| compound | case | method | remark | result |
|---|---|---|---|---|
| adlayer of vtms on Al/Cu-terminated θ-CuAl2(101) | 1.88 nm² cell, vtms: vinyltrimethylsilane, SiC5H12 | optB88-vdW//rev-vdW-DF2 | not checked against measurements | E_ads per adsorbate at 0.5 nm⁻² (average, negative = bound) -0.97 eV; E_ads per adsorbate at 1.1 nm⁻² (average, negative = bound) -0.95 eV; E_ads per adsorbate at 1.6 nm⁻² (average, negative = bound) -0.99 eV; E_ads per adsorbate at 2.1 nm⁻² (average, negative = bound) -1.03 eV; E_ads per adsorbate at 2.7 nm⁻² (average, negative = bound) -0.96 eV |
| RuAl(110) slab with Al/Ru termination and a NO adsorbate layer | slab cell with a surface area of 1.01 nm² | rev-vdW-DF2 | not checked against measurements | E_ads per adsorbate at 1.0 nm⁻² (average, negative = bound) -2.85 eV; E_ads per adsorbate at 3.9 nm⁻² (average, negative = bound) -2.97 eV; E_ads per adsorbate at 5.9 nm⁻² (average, negative = bound) -2.94 eV; E_ads per adsorbate at 7.9 nm⁻² (average, negative = bound) -2.91 eV; E_ads per adsorbate at 8.9 nm⁻² (average, negative = bound) -2.67 eV; E_ads per adsorbate at 11.8 nm⁻² (average, negative = bound) -2.20 eV |